Simulation summary

[r2SCAN] Ga3AlP4 (P-43m), interstitial Ta, an ordered alloy (remark: the spin is unsure; a lower state may be missing): Ta local moment for q = +2 (PAW sphere) = 1.40 Bohr magnetons, Ta local moment for q = +1 (PAW sphere) = 0.96 Bohr magnetons, Ta local moment for q = 0 (PAW sphere) = 0.50 Bohr magnetons